We ran HISS on an O vacancy near the interface of amorphous HfO2 on amorphous In2O3 (0.7 Å into the amorphous HfO2 from interface 2, at a site bonded to 2 Hf + 2 In) (remark: one site in one model; shallow levels aren't counted; a nearby site is lower; a lower state of another sort isn't counted; a lower structure may be missing) and found that its stable defect charge from VBM to CBM of amorphous In2O3 is 2 e.